First-principles data

According to r²SCAN+rVV10, a free-standing (001) film of 6 cation layers cut from antipolar orthorhombic (Pbca) HfO2 (indexed on a 10.0 × 5.2 × 5.0 Å cell, with 2 × (O replaced by NH) on each face per 52 Å² cell) (remark: not checked against measurements) has an effective coordination number in cation layer 1 (counted from the surface, mean of both faces) of 5.8, an effective coordination number in cation layer 2 (counted from the surface, mean of both faces) of 6.7 and an effective coordination number in cation layer 3 (counted from the surface, mean of both faces) of 6.8.